Ru(0001) without adsorbates, one impact of a neutral 25 eV Cl atom, incident along the normal, on a line that passes 0.77 Å from Ru at the top and 1.30 Å from Ru 2.0 Å below the top, slab at 0 K, depths below the host's highest atom, negative above it; r²SCAN molecular dynamics (remark: one trajectory, not a mean); gain in potential energy (at 0.7 fs) -1.90 eV; gain in potential energy (at 5.9 fs) -2.98 eV; gain in potential energy (at 11 fs) -3.41 eV; gain in potential energy (at 16.3 fs) 4.21 eV; gain in potential energy (at 20.2 fs) 12.86 eV; gain in potential energy (at 24.1 fs) 5.13 eV
TaSi2 [P6222], free-standing wire, 0.58 nm across and running along [10-10],, 15 atoms per repeat, as Ta5Si10; PBEsol + non-self-consistent spin-orbit coupling on rescaled r²SCAN geometries (remark: partly reconstructed from the ideal cut); density of states at the Fermi level 0.367 states/(eV atom)
the reaction Al(CH3CH(CH2)CH3)2(Me-amd)* → Al(CH3CH(CH2)CH3)(Me-amd)* + CH3CH(CH2)CH3* on Al-terminated NiAl(100), Me-amd: N,N'-dimethylacetamidinate; harmonic transition-state theory on RPBE//rev-vdW-DF2 (remark: the saddle is mainly another motion than the bond's breaking); log10 of the forward rate constant in s⁻¹ (200 °C) 10.8; log10 of the forward rate constant in s⁻¹ (300 °C) 11.1; log10 of the forward rate constant in s⁻¹ (400 °C) 11.4; log10 of the backward rate constant in s⁻¹ (300 °C, per site at unit coverages) 0.3; log10 of the reaction probability per collision from the gas (300 °C) -5.2
wurtzite GaN, S–P complex (S(N)–P(N)), charge +1, atom: P with 4 Ga at 2.18 to 2.21 Å, part of the defect; r2SCAN; Bader charge of P (ground state) -1.02 e